Calculated properties

low-density a-InGaZnO4 model with ρ = 5.53 g·cm⁻³, O atom (bonded to 1 In, 1 Ga and 1 Zn; 2.93 Å from the defect) at an O vacancy holding one H (charge +1; as H on metal; the missing O was bonded to 3 Ga and 1 Zn; nearest metals Ga at 2.1 Å, Zn at 2.2 Å, Ga at 2.4 Å, Ga at 2.5 Å and Ga at 3.1 Å); r2SCAN (remark: not checked against measurements; a learned potential made the glass; the structure isn't a minimum in HSE06; without the cell's charged background, about 0.2 eV higher per unit of positive charge; with the core hole its sign may differ); initial-state O 1s binding-energy shift (relative to its element's mean in the defect-free film): -0.01 eV; initial-state O 1s binding-energy shift (relative to the same atom without the defect): 0.21 eV